First-principles data

DFT-r2SCAN predicts that an O vacancy holding two H (charge +2) in amorphous In-Zn oxide (In:Zn = 2:1) (remark: not checked against measurements; a learned potential made the glass; without the cell's charged background, about 0.2 eV higher per unit of positive charge; with the core hole its sign may differ; some sites include a lasting rearrangement of the glass) has an initial-state O 1s binding-energy shift (averaged over the O other than a hydroxyl's within 4 Å of the defect, relative to the same atoms without it, mean over 8 sites) of 0.14 eV, an initial-state O 1s binding-energy shift (averaged over the O other than a hydroxyl's within 4 Å of the defect, relative to the same atoms without it, lowest of 8 sites) of 0.04 eV and an initial-state O 1s binding-energy shift (averaged over the O other than a hydroxyl's within 4 Å of the defect, relative to the same atoms without it, highest of 8 sites) of 0.19 eV. DFT-r2SCAN predicts that an O atom (bonded to 3 Ga; 3.52 Å from the defect) at interstitial H (charge -1; as a hydroxyl; nearest metals Ga at 2.2 Å, Ga at 2.3 Å, In at 2.7 Å, Ga at 3.3 Å and Ga at 3.6 Å) in amorphous In-Ga oxide (In:Ga = 1:5) (remark: not checked against measurements; a learned potential made the glass; the structure isn't a minimum in HSE06; it may ionize in a larger cell; metals trap two of the electrons, and in HSE06 such forms are almost never as stable as charge +1; without the cell's charged background, about 0.2 eV higher per unit of positive charge; with the core hole its sign may differ) has an initial-state O 1s binding-energy shift (relative to its element's mean in the defect-free film) of -0.26 eV and an initial-state O 1s binding-energy shift (relative to the same atom without the defect) of -0.03 eV. DFT-r2SCAN gives an O atom (bonded to 2 Ga and 1 Zn; 3.75 Å from the defect) at an O vacancy holding one H (charge -1; as H on metal; the missing O was bonded to 2 Ga and 1 Zn; nearest metals Ga at 1.4 Å, Ga at 2.0 Å, Zn at 2.0 Å, Ga at 3.3 Å and Ga at 3.5 Å) in amorphous gallium-zinc oxide (1:1 Ga:Zn) (remark: not checked against measurements; a learned potential made the glass; metals trap two of the electrons; includes a lasting rearrangement of the glass; without the cell's charged background, about 0.2 eV higher per unit of positive charge; with the core hole its sign may differ) an initial-state O 1s binding-energy shift (relative to its element's mean in the defect-free film) of 0.01 eV and an initial-state O 1s binding-energy shift (relative to the same atom without the defect) of -0.04 eV. DFT-r2SCAN predicts that an O atom (bonded to 3 Ga; 2.60 Å from the defect) at an O vacancy with one H 3.0 Å away (charge -1; as H on metal; the missing O was bonded to 2 Ga and 2 Zn; the metals nearest to the vacant site are Ga at 1.1 Å, Ga at 1.7 Å, Zn at 2.5 Å, Ga at 3.2 Å and Zn at 3.4 Å) in amorphous gallium-zinc oxide (2:1 Ga:Zn) (remark: not checked against measurements; a learned potential made the glass; metals trap two of the electrons; includes a lasting rearrangement of the glass; without the cell's charged background, about 0.2 eV higher per unit of positive charge; with the core hole its sign may differ) has an initial-state O 1s binding-energy shift (relative to its element's mean in the defect-free film) of 0.07 eV and an initial-state O 1s binding-energy shift (relative to the same atom without the defect) of -0.35 eV. DFT-r2SCAN predicts that an O atom (bonded to 1 In and 3 Ga; 2.95 Å from the defect) at an O vacancy holding two H (charge +2; as one H on metal and a hydroxyl; the missing O was bonded to 1 In, 2 Ga and 1 Zn; nearest metals Ga at 1.8 Å, Ga at 2.3 Å, In at 2.4 Å, Zn at 2.8 Å and Ga at 3.4 Å) in a-In–Ga–Zn–O with cation ratio In:Ga:Zn = 2:3:1 (remark: not checked against measurements; a learned potential made the glass; without the cell's charged background, about 0.2 eV higher per unit of positive charge; with the core hole its sign may differ) has an initial-state O 1s binding-energy shift (relative to its element's mean in the defect-free film) of 0.27 eV and an initial-state O 1s binding-energy shift (relative to the same atom without the defect) of -0.03 eV. DFT-r2SCAN predicts that an O atom (bonded to 2 In and 1 Ga; 2.88 Å from the defect) at interstitial H (charge -1; as H on metal; nearest metals In at 1.9 Å, In at 2.0 Å, In at 2.3 Å, Ga at 3.2 Å and In at 3.3 Å) in amorphous indium-gallium oxide (2:1 In:Ga) (remark: not checked against measurements; a learned potential made the glass; usually not the lowest form at this charge; without the cell's charged background, about 0.2 eV higher per unit of positive charge; with the core hole its sign may differ) has an initial-state O 1s binding-energy shift (relative to its element's mean in the defect-free film) of -0.35 eV and an initial-state O 1s binding-energy shift (relative to the same atom without the defect) of -0.08 eV. DFT-r2SCAN predicts that an O atom (bonded to 1 In and 2 Ga; 1.88 Å from the defect) at interstitial H (charge +1; as a hydroxyl; nearest metals Zn at 2.6 Å, Ga at 2.8 Å, In at 2.8 Å, In at 2.8 Å and Ga at 2.9 Å) in a-In–Ga–Zn–O with cation ratio In:Ga:Zn = 2:1:3 (remark: not checked against measurements; a learned potential made the glass; includes a lasting rearrangement of the glass; without the cell's charged background, about 0.2 eV higher per unit of positive charge; with the core hole its sign may differ) has an initial-state O 1s binding-energy shift (relative to its element's mean in the defect-free film) of -0.52 eV and an initial-state O 1s binding-energy shift (relative to the same atom without the defect) of -0.14 eV. DFT-r2SCAN gives an O atom (bonded to 2 In and 2 Zn; 3.92 Å from the defect) at interstitial H (charge +1; as a hydroxyl; nearest metals Zn at 2.2 Å, Zn at 2.5 Å, In at 2.6 Å, In at 2.6 Å and In at 2.8 Å) in amorphous In-Zn oxide (In:Zn = 1:2) (remark: not checked against measurements; a learned potential made the glass; without the cell's charged background, about 0.2 eV higher per unit of positive charge; with the core hole its sign may differ) an initial-state O 1s binding-energy shift (relative to its element's mean in the defect-free film) of -0.04 eV and an initial-state O 1s binding-energy shift (relative to the same atom without the defect) of 0.11 eV.